DFT results

When Ta2BeP (P21/m) is calculated with r²SCAN, the N_5d(E_F) of Ta in states/(eV·Ta atom) is 0.68 and the N_3p(E_F) of P in states/(eV·P atom) is 0.090.

When KCeCuCl6 (C2/c) is calculated with r²SCAN+rVV10, the N_5d(E_F) of Ce in states/(eV·Ce atom) is 0.041, the N_4f(E_F) of Ce in states/(eV·Ce atom) is 4.91, the N_3d(E_F) of Cu in states/(eV·Cu atom) is 2.99 and the N_3p(E_F) of Cl in states/(eV·Cl atom) is 0.27.

When Sc12FeAl3 (Cmmm) is calculated with r²SCAN, the N_3d(E_F) of Sc in states/(eV·Sc atom) is 0.84, the N_3d(E_F) of Fe in states/(eV·Fe atom) is 0.61 and the N_3p(E_F) of Al in states/(eV·Al atom) is 0.18.

When MnAg3Au6 (P-1) is calculated with r²SCAN, the N_3d(E_F) of Mn in states/(eV·Mn atom) is 0.33, the N_4d(E_F) of Ag in states/(eV·Ag atom) is 0.046 and the N_5d(E_F) of Au in states/(eV·Au atom) is 0.069.

When MgPt5Zn4 (P4/mmm) is calculated with r²SCAN, the N_5d(E_F) of Pt in states/(eV·Pt atom) is 0.16 and the N_3d(E_F) of Zn in states/(eV·Zn atom) is 0.008.

When Y3Rh4 (R-3) is calculated with r²SCAN, the N_4d(E_F) of Y in states/(eV·Y atom) is 0.27 and the N_4d(E_F) of Rh in states/(eV·Rh atom) is 0.58.

We ran r²SCAN on YZrSi (P4/nmm) and found that its N_4d(E_F) of Y in states/(eV·Y atom) is 0.74, its N_4d(E_F) of Zr in states/(eV·Zr atom) is 1.00 and its N_3p(E_F) of Si in states/(eV·Si atom) is 0.21.

We ran r²SCAN on Sr6Ag2S (P21/c) and found that its N_4d(E_F) of Sr in states/(eV·Sr atom) is 0.75, its N_4d(E_F) of Ag in states/(eV·Ag atom) is 0.023 and its N_3p(E_F) of S in states/(eV·S atom) is 0.075.